Computed values

formula  symmetry  case  functional  remark  result
amorphous In-Zn oxide (In:Zn = 1:3)  -  Zn atom (neighbours O at 1.94, 1.96 and 1.98 Å; nearest metal Zn at 2.93 Å; 1.8 Å from the defect) with the most spin in its sphere at an O vacancy (charge +1; the missing O was bonded to 1 In and 3 Zn; nearest metals Zn at 1.8 Å, Zn at 2.0 Å, Zn at 2.4 Å, In at 2.6 Å and Zn at 3.1 Å)  LAK on r2SCAN geometries  not checked against measurements; a learned potential made the glass; it may ionize in a larger cell; the isotropic part lacks core polarization; this form is never the stable one in HSE06  ⁶⁷Zn isotropic hf coupling 192 MHz; smallest-magnitude principal value of the ⁶⁷Zn hyperfine tensor 183 MHz; intermediate-magnitude ⁶⁷Zn A-tensor principal component 185 MHz; ⁶⁷Zn hyperfine tensor eigenvalue of greatest magnitude 208 MHz
CH3C adsorbed on Al-terminated γ-TiAl(110)  -  cell cross-section 1.37 nm^2  r2SCAN+rVV10//rev-vdW-DF2  not checked against measurements; the slab's lower magnetic state isn't used  average formation energy per adsorbed species at 0.7 per square nanometre, relative to CH4 and H2 in the gas phase 1.62 eV; average formation energy per adsorbed species at 2.9 per square nanometre, relative to CH4 and H2 in the gas phase 1.62 eV; average formation energy per adsorbed species at 4.4 per square nanometre, relative to CH4 and H2 in the gas phase 1.80 eV; average formation energy per adsorbed species at 5.8 per square nanometre, relative to CH4 and H2 in the gas phase 1.97 eV; average formation energy per adsorbed species at 7.3 per square nanometre, relative to CH4 and H2 in the gas phase 2.09 eV
phenol adsorbed on Ru(0001), with a full layer of H in fcc hollows  -  coverage 0.99 per nm², intact  rev-vdW-DF2  not checked against measurements  electronic adsorption energy ΔE_ads, exothermic negative -0.58 eV
reaction Ni(iPr-dad)* → Ni* + iPr-dad* on Ni(111)  -  iPr-dad: 1,4-diisopropyl-1,4-diazabutadiene  harmonic transition-state theory on rev-vdW-DF2  this method missed its lab check on barriers  log10(kf/s⁻¹) at 200 °C 5.1; log10(kf/s⁻¹) at 300 °C 6.4; log10(kf/s⁻¹) at 400 °C 7.4; log10 of the site-normalized backward rate constant in s⁻¹ at unit coverages, 300 °C 9.8
Sr-doped wurtzite Zn0.67Mg0.33O with Sr on 4.17% of cation sites  -  zero stress, single Zn30Mg16Sr2O48 SQS, monodomain state  LDA  not checked against measurements  piezoelectric constant e33 1.53 C/m2; piezoelectric constant e31 -0.66 C/m2; piezoelectric constant e15 -0.49 C/m2; substrate-clamped piezoelectric coefficient (e31,f) -1.57 C/m2
amorphous 2:1:1 indium-gallium-zinc oxide  -  Ga atom (bonded to 4 O at 1.85 to 1.93 Å), pristine structure from quench run 4  r²SCAN  such values missed their lab check; a learned potential made the glass  gallium-71 quadrupolar coupling C_Q 14.4 MHz; EFG tensor asymmetry 0.65
Si  -  C(Si), charge state q = 0  PBEsol  -  d(C–Si) for the 4 closest Si atoms 2.01 Å; C–Si bond-stretching force constant (4 nearest Si neighbours) 5.4 eV/Å²
hexagonal Hg3Li  P63/mmc  cell and coordinates from the r²SCAN meta-GGA  HSE06 + Boltzmann transport with a constant mean free path  the same calculation in r2SCAN missed its lab check  Hall carrier concentration nH at 295 K (from the magnitude of the mean RH) 10.3 ×10²² cm⁻³; Hall mobility at 295 K normalized to a 1 nm mean free path 0.483 cm2/V·s
the gas-phase reaction IrCp(CO)(PH3) → IrCp(PH3) + CO  -  -  a collision-limit estimate on r2SCAN-D4//PBE0-D3(BJ)  not checked against measurements; a species has a lower, rearranged form  log₁₀ of the upper-bound high-pressure-limit rate coefficient in s⁻¹ at 200 °C -15.7; log₁₀ of the upper-bound high-pressure-limit rate coefficient in s⁻¹ at 300 °C -9.7; log₁₀ of the upper-bound high-pressure-limit rate coefficient in s⁻¹ at 400 °C -5.6
beta-N4Si3  -  O(N), 1 × 10²⁰ cm⁻³ defects of charge -1 at the N(2c) site on the C3 axis, excluding scattering by free carriers  r2SCAN + T-matrix and Boltzmann transport  this method missed its lab check on dopants that give free carriers; the defect's scattering is probably a little low; this method makes the pure crystal's conductivity far too high  mean phonon-defect scattering rate τ⁻¹ at a frequency of 2 THz 0.44 ns⁻¹; mean phonon-defect scattering rate τ⁻¹ at a frequency of 3 THz 6.4 ns⁻¹; mean phonon-defect scattering rate τ⁻¹ at a frequency of 4 THz 8.2 ns⁻¹; mean phonon-defect scattering rate τ⁻¹ at a frequency of 6 THz 130 ns⁻¹; mean phonon-defect scattering rate τ⁻¹ at a frequency of 8 THz 130 ns⁻¹; mean phonon-defect scattering rate τ⁻¹ at a frequency of 12 THz 140 ns⁻¹
α-cristobalite SiO2(101) surface with a single-silanol density of 4.9 nm⁻²  -  reaction O-H* + SiHCl3 → O-SiHCl2* + HCl (first ligand exchange), periodic surface cell, 1.63 nm²  transition-state theory on r2SCAN+rVV10  this method missed its lab check on barriers  log10[k(300 °C)/s⁻¹], starting from the adsorbed state 5.1; log10[k(400 °C)/s⁻¹], starting from the adsorbed state 6.0
YRu4Sn6  I-42m  r2SCAN structure  r²SCAN  -  average Fermi velocity 1.74 ×10⁵ m/s
gas-phase dissociative ionization e⁻ + SnH3(NHtBu) → SnH3 + NHtBu⁺ (rearranged) + 2 e⁻  -  -  B2GP-PLYP-D3(BJ)//ωB97X-D3(BJ)  not checked against measurements  thermochemical threshold at 0 K 7.84 eV
polar orthorhombic (Pca21) Hf0.5Zr0.5O2 with Gd on 12.5% of the cation sites and compensating vacancies on 3.12% of the O sites  -  (001) film at +2% biaxial strain, one quasi-random Hf14Zr14Gd4O62 cell, single domain, axis 1 the long one and 3 along the polarization as counted from fluorite  LDA  not checked against measurements  piezoelectric constant e33 -1.52 C/m2; piezoelectric constant e31 -0.82 C/m2; piezoelectric constant e32 -1.17 C/m2; piezoelectric constant e15 -0.02 C/m2; piezoelectric constant e24 0.59 C/m2
hexagonal Si3Ti5  P63/mcm  Mo(Ti), most stable of the symmetry-inequivalent sites, chemical-potential limits from the pure elements or the onset of spontaneous vacancies, other compounds neglected  optB86b-vdW on r2SCAN geometries  not checked against measurements  solution energy of Mo under Ti-rich conditions, relative to bulk Mo 0.21 eV; solution energy of Mo under Si-rich conditions, relative to bulk Mo -1.03 eV
O vacancy near the interface between monoclinic ZrO2(001) and amorphous SiO2, ZrO2 on top  -  0.7 Å into the monoclinic ZrO2 from interface 1, total charge +1, reaction: H in the O vacancy → the vacancy + H on a nearby anion  r2SCAN + harmonic transition-state theory  one path at one site in one model; a doubtful saddle; no saddle lies above both ends; only H's modes are counted; no tunnelling; not checked against measurements  ratio of forward rate constants for H and D, kf(H)/kf(D), at 125 °C 0.8; ratio of forward rate constants for H and D, kf(H)/kf(D), at 400 °C 0.9